crystal  system  functional  remark  result
an O vacancy with added H near the interface of orthorhombic Hf0.5Zr0.5O2(100) on amorphous Al2O3  0.7 Å into the amorphous Al2O3 from interface 1  HISS  one site in one model; a lower structure may be missing; the passivant doesn't stay bonded at the defect; its depth differs with its charge; not checked against measurements  binding energy (positive if bound) relative to a free H atom (Fermi level at the VBM of orthorhombic Hf0.5Zr0.5O2) 5.57 eV; binding energy (positive if bound) relative to a free H atom (Fermi level at mid-gap of orthorhombic Hf0.5Zr0.5O2) 2.35 eV
N on O's site with added H near the interface of amorphous SiO2 on amorphous InGaZnO4  3.0 Å into the amorphous InGaZnO4 from interface 1  HISS  one site in one model; includes a wider rearrangement of the stack; the passivant doesn't stay bonded at the defect; not checked against measurements  binding energy (positive if bound) relative to a free H atom (charge +2 before and after) 4.19 eV
N dangling bond (backed by two Si) with added H near the interface of Si3N4 on the polar faces of Al0.25Ga0.75N  N-face (000-1) Al0.25Ga0.75N/a-Si3N4 interface 2, 4.6 Å into the Si3N4  HISS  one site in one model; the defect moves or rebonds away from this site; a lower structure may be missing; not checked against measurements  binding energy (positive if bound) relative to a free H atom (Fermi level at the VBM of Al0.25Ga0.75N) 3.37 eV
a Ge dangling bond (backed by three O) with added H near the interface of GeO2 on Ge(111)  5.9 Å into the amorphous GeO2 from interface 2  HISS  one site in one model; a lower structure may be missing; not checked against measurements  binding energy (positive if bound) relative to a free H atom (charge 0 before and after) 3.76 eV; binding energy (positive if bound) relative to a free H atom (Fermi level at the CBM of Ge) 3.63 eV
V_O–H complex near the a-HfO2/a-Al2O3 interface  0.9 angstroms inside the Al2O3 (amorphous) from interface 1  r2SCAN meta-GGA  one site in one model; includes a wider rearrangement of the stack; not checked against measurements  binding energy (positive if bound) relative to a free H atom (Fermi level at the CBM of amorphous HfO2) 3.18 eV
nitrogen vacancy with an added hydrogen atom near the interface of HfO2 deposited on GaN(0001)  1.5 Å into the GaN from its (0001) gallium-face interface with HfO2 (interface 1)  HISS  one site in one model; includes a wider rearrangement of the stack; its depth differs with its charge; not checked against measurements  binding energy (positive if bound) relative to a free H atom (charge 0 before and after) 2.87 eV; binding energy (positive if bound) relative to a free H atom (charge -1 before and after) 2.02 eV; binding energy (positive if bound) relative to a free H atom (charge -2 before and after) 2.66 eV
V_O–H complex near the a-HfO2/a-SiO2 interface  2.0 angstroms inside the HfO2 (amorphous) from interface 1  HSE06 hybrid DFT  one site in one model; the defect moves or rebonds away from this site; a lower structure may be missing; the passivant doesn't stay bonded at the defect; a nearby site is lower; a lower state of another sort isn't counted; includes a wider rearrangement of the stack; not checked against measurements  binding energy (positive if bound) relative to a free H atom (Fermi level at the VBM of amorphous HfO2) 4.62 eV
Si dangling bond (backed by two C and one O) with added H near the interface of SiO2 on 3C-SiC(001)  0.7 Å into the 3C-SiC from interface 1  HISS  one site in one model; a lower structure may be missing; the same calculation in HSE06 missed its lab check  binding energy (positive if bound) relative to a free H atom (charge 0 before and after) 3.87 eV; binding energy (positive if bound) relative to a free H atom (Fermi level at the VBM of 3C-SiC) 2.17 eV; binding energy (positive if bound) relative to a free H atom (Fermi level at mid-gap of 3C-SiC) 3.54 eV; binding energy (positive if bound) relative to a free H atom (Fermi level at the CBM of 3C-SiC) 3.87 eV
nitrogen dangling bond with two Si neighbours and one Ga neighbour plus an added H atom, near the interface of Si3N4 grown on the polar faces of GaN  Ga-face (0001) GaN/a-Si3N4 interface 1, 1.3 Å into the Si3N4  r2SCAN meta-GGA  one site in one model; a lower structure may be missing; not checked against measurements  binding energy (positive if bound) relative to a free H atom (Fermi level at mid-gap of GaN) 3.81 eV; binding energy (positive if bound) relative to a free H atom (Fermi level at the CBM of GaN) 2.62 eV
N on O's site with added H near the interface of amorphous Al2O3 on amorphous InGaZnO4  0.6 Å into the amorphous InGaZnO4 from interface 2  r2SCAN meta-GGA  one site in one model; includes a wider rearrangement of the stack; an unsure charge correction; its depth differs with its charge; the passivant doesn't stay bonded at the defect; not checked against measurements  binding energy (positive if bound) relative to a free H atom (charge +5 before and after) 3.22 eV; binding energy (positive if bound) relative to a free H atom (charge +4 before and after) 3.46 eV; binding energy (positive if bound) relative to a free H atom (Fermi level at the VBM of amorphous InGaZnO4) 4.16 eV
SiO2 on Si(001) (model 2)  Si dangling bond (backed by three Si, a centre of the Pb family) with added H near the interface, 1.3 Å into the Si from interface 2  r2SCAN meta-GGA  one site in one model; a lower structure may be missing; the same calculation in HSE06 missed its lab check  binding energy (positive if bound) relative to a free H atom (charge 0 before and after) 3.41 eV; binding energy (positive if bound) relative to a free H atom (Fermi level at the VBM of Si) 3.41 eV; binding energy (positive if bound) relative to a free H atom (Fermi level at mid-gap of Si) 3.41 eV; binding energy (positive if bound) relative to a free H atom (Fermi level at the CBM of Si) 3.14 eV
V_O–H complex near the a-La2O3/a-HfO2 interface  0.5 angstroms inside the HfO2 (amorphous) from interface 1  HSE06 hybrid DFT  one site in one model; a lower structure may be missing; the passivant doesn't stay bonded at the defect; includes a wider rearrangement of the stack; not checked against measurements  binding energy (positive if bound) relative to a free H atom (charge +2 before and after) 1.55 eV; binding energy (positive if bound) relative to a free H atom (Fermi level at the VBM of amorphous La2O3) 5.31 eV; binding energy (positive if bound) relative to a free H atom (Fermi level at mid-gap of amorphous La2O3) 2.95 eV
Ga vacancy-H complex in the near-interface region of Al2O3 on As-terminated (001) In0.5Ga0.5As  distance from interface 1 5.4 Å, within In0.5Ga0.5As, upper (001) face ending in As and adjoining Al2O3  HISS  one site in one model; not checked against measurements  binding energy (positive if bound) relative to a free H atom (charge -1 before and after) 2.92 eV; binding energy (positive if bound) relative to a free H atom (charge -2 before and after) 3.16 eV; binding energy (positive if bound) relative to a free H atom (Fermi level at the CBM of In0.5Ga0.5As) 3.06 eV